Calculated properties

## TaWCo9Cu intermetallic [#160]
DFT (LDA) results
remark: doubtful: it includes the strain energy of another functional's geometry
formation energy: -0.02 eV/atom

## B2Al4As5P [#156]
DFT-PBEsol results
formation energy: -0.13 eV/atom

## GaInPAs [Pmm2], at 0.5 GPa
DFT-HSE06 results
a-axis lattice constant: 4.054 Å
b-axis lattice constant: 4.079 Å
lattice parameter c: 5.805 Å
calculated density: 5.025 g/cm^3
average nearest-neighbor distance: 2.453 Å
shortest P nearest-neighbour distance: 2.406 Å

## TiPtO4 [P2/m]
rev-vdW-DF2 results
reflectance (589 nm): 34.28 %
refractive index at 589 nm: 3.688
k at 589 nm: 0.686
refractive index at 193 nm: 2.284
k at 193 nm: 1.917